Al1 Ga2 In2 N5 (space group R3m, No. 160)
functional: HLE16
mean electron effective mass: 0.17 m_e

Se2 Tl1 Y1 (space group P6₃/mmc, No. 194)
functional: MN15-L
mean electron effective mass: 0.45 m_e

Ge2 Hf1 O8 Zr1 (space group I4̄m2, No. 119)
functional: r2SCAN+D3(BJ)
mean electron effective mass: 0.54 m_e

ZnCd2Al2Se6 (space group P1)
functional: r²SCAN
mean electron effective mass: 0.18 m_e

As4 B2 Ga1 In1 (space group Amm2, No. 38)
functional: r²SCAN
remark: doubtful: the gap is so narrow that the bands may be inverted
mean electron effective mass: 0.23 m_e

Ag1 Cs1 Te2 Zn1 (space group I4̄m2, No. 119)
functional: r²SCAN
mean electron effective mass: 0.21 m_e

Al1 Cd1 Ga1 S2 Se1 Te1 (space group P1, No. 1)
functional: rVV10
mean electron effective mass: 0.17 m_e

KRbCl2F2 (space group Cmcm)
functional: LDA
mean electron effective mass: 1.28 m_e

CdAlPSe (space group R3m)
functional: BEEF-vdW
mean electron effective mass: 0.13 m_e

Cs1 In1 S2 (space group R3̄m, No. 166)
functional: PBEsol
mean electron effective mass: 0.21 m_e

I1 Mg1 O6 Tl1 (space group P312, No. 149)
functional: r2SCAN+rVV10
mean electron effective mass: 0.23 m_e

Ag3NbS2Se2 (space group Cmm2)
functional: vdW-DF3-opt1
remark: doubtful
mean electron effective mass: 1.22 m_e

barium thiosilicate (space group P2₁/m, No. 11)
functional: r²SCAN
mean electron effective mass: 0.94 m_e

Cd2 S3 Se2 Zn3 (space group R3m, No. 160)
functional: HISS+SOC
mean electron effective mass: 0.18 m_e

HfTeH2 (space group R3m)
functional: r²SCAN
mean electron effective mass: 0.29 m_e

I8Br3Cl (space group P1)
functional: HSE06+D3(BJ)
remark: doubtful
mean electron effective mass: 1.34 m_e

K1 P1 Sn1 (space group R3m, No. 160)
functional: PBEsol
mean electron effective mass: 0.31 m_e

As1 Au1 O4 Pb1 (space group P1̄, No. 2)
functional: r²SCAN
mean electron effective mass: 0.67 m_e

Ge3 Se1 Te2 (space group C2/c, No. 15)
functional: HSE06
remark: doubtful
mean electron effective mass: 0.06 m_e

Al3 As1 In2 P4 (space group Imm2, No. 44)
functional: PBEsol
remark: doubtful
mean electron effective mass: 0.34 m_e

As1 Cd2 I1 (space group I4̄2d, No. 122)
functional: LDA
mean electron effective mass: 0.06 m_e

Au1 O2 Rh1 (space group P6₃/mmc, No. 194)
functional: N12
mean electron effective mass: 0.55 m_e

Ag2 Al1 Ga1 O4 (space group I4̄, No. 82)
functional: r²SCAN
mean electron effective mass: 0.30 m_e

Ga1 I4 In2 Na1 (space group P2/m, No. 10)
functional: r²SCAN
mean electron effective mass: 0.29 m_e

In7 P1 Sb6 (space group I4̄m2, No. 119)
functional: HSE06
remark: doubtful: the gap is so narrow that the bands may be inverted
mean electron effective mass: 0.02 m_e

K2LuGaO4 (space group P2/m)
functional: MVS
mean electron effective mass: 0.36 m_e

C1 Ga1 O1 Y1 (space group P6₃mc, No. 186)
functional: r²SCAN
mean electron effective mass: 0.63 m_e

C4 Cu1 N3 (space group Ima2, No. 46)
functional: r2SCAN+D3(BJ)
remark: doubtful: it relaxed to a cell whose proportions differ from the given one's by over 8%
mean electron effective mass: 2.00 m_e

Al1 N7 Sc6 (space group Immm, No. 71)
functional: r2SCAN+rVV10
remark: doubtful
mean electron effective mass: 0.27 m_e

Cs1 Rb1 S2 (space group Imm2, No. 44)
functional: PBEsol
mean electron effective mass: 0.68 m_e

CdIn2SiN4 (space group I-42m)
functional: r²SCAN
mean electron effective mass: 0.15 m_e

RbMgAsBr6 (space group P312)
functional: BEEF-vdW
mean electron effective mass: 1.40 m_e